Formula & System & Functional & Remark & Vertical level above valence band of Al0.25Ga0.75N (charge 0 to +1) [eV] & Relaxation energy after the vertical transition (charge 0 to +1) [eV] & Mass-weighted displacement ΔQ between the charge states (+1/0) [amu^½ Å] \\
\hline
H interstitial at SiO₂/polar Al₀.₂₅Ga₀.₇₅N interfaces & N-face (0001̄) Al₀.₂₅Ga₀.₇₅N/SiO₂ interface 2, 4.8 Å on the Al₀.₂₅Ga₀.₇₅N side, bonded to 1 N in charge state +1, to 3 Al in charge state -1 & HSE & one site in one model; one charge is only metastable; this method missed its lab check; includes rebonding & 0.12 & 3.66 & 6.3 \\